First-principles data

r²SCAN run on monoclinic Pd3Pt2In2 (space group C2/m, No. 12) finished: principal EFG component Vzz at the In site = 5.02 ×10²¹ V/m², EFG asymmetry parameter η at the In site = 0.13, In NQCC (absolute value) = 93.7 MHz, highest NQR transition frequency for In = 15.6 MHz
r²SCAN run on orthorhombic Hf2TaRh5 (space group Pbam, No. 55) finished: hafnium 5d occupation number per atom = 2.8, occupied Hf 5d band centre relative to EF = -3.34 eV, tantalum 5d occupation number per atom = 3.6, occupied Ta 5d band centre relative to EF = -3.66 eV, rhodium 4d occupation number per atom = 8.3, occupied Rh 4d band centre relative to EF = -3.13 eV